orthorhombic NiHfZrSi3 (space group Amm2) / WC / D(E) averaged from about 0.2 eV below to about 0.2 eV above E<sub>F</sub> 0.594 states/eV per atom
cubic LiLuPdSn (space group F-43m) / HISS+SOC / calculated bandgap 0.43 eV
orthorhombic ordered CsLiMg<sub>0.5</sub>Zn<sub>0.5</sub>S<sub>2</sub> (space group C222) / r²SCAN (remark: doubtful) / harmonic mean of the directional hole effective masses 1.765 m_e
chalcopyrite CuInSe2 (space group I-42d) / r²SCAN0 / calculated bandgap 1.77 eV [experiment: band gap 1.03 eV]